We ran DFT (PBEsol) on In incorporated on the Cd sublattice in zinc blende cadmium(II) selenide (1/16 substitution) (remark: doubtful) and found that its total spin magnetic moment of the cell is 0.500 μB and its highest spin magnetic moment among all atomic sites is 0.063 μB. When neutral interstitial Ta in TaNbO5 [Pm, monoclinic] (28-atom supercell) is calculated with DFT (PBE) (remark: doubtful: the moment doesn't fit the electron count, so bands are partly filled on this k-mesh), the total spin magnetic moment of the cell is 0.851 μB and the highest spin magnetic moment among all atomic sites is 0.425 μB. When Ge incorporated on the N sublattice (site 1 of 2) in beta-trisilicon tetranitride (1/16 substitution) is calculated with r2SCAN meta-GGA (remark: doubtful: the moment doesn't fit the electron count, so bands are partly filled on this k-mesh), the total spin magnetic moment of the cell is 0.500 μB and the highest spin magnetic moment among all atomic sites is 0.176 μB. We ran rev-vdW-DF2 on P substituting for Te in MoSeTe [P63mc] (1 in 8) (remark: doubtful: the moment doesn't fit the electron count, so bands are partly filled on this k-mesh) and found that its total spin magnetic moment of the cell is 0.665 μB and its highest spin magnetic moment among all atomic sites is 0.095 μB.